crystal	case	functional	remark	Hf 4f7/2 core-level shift with respect to the substrate line [eV]	initial-state Hf 4f7/2 chemical shift referenced to the substrate signal [eV]	Hf 4f7/2 core-level shift from the substrate line (final-state part only) [eV]
hydroxylated m-HfO2(-111) with terminal and bridging OH coverages of 2.3 and 2.3 nm⁻²	Hf atom (in C8H20HfN2; bonded to 2 N, and to 4 O of the surface) of the adsorbed product of the step O-H* + O-Hf(NEt2)3* → (O)2Hf(NEt2)2* + HNEt2 (earlier: Hf(NEt2)4 binds at O-H and loses NEt2 as HNEt2), adsorbate coverage of 0.76 per nm²	r²SCAN ΔSCF on r²SCAN+rVV10 geometries	its lab check passed, but had no case like this; the product may have lower forms; less sure for a transition metal in a compound	-0.99	-1.02	0.03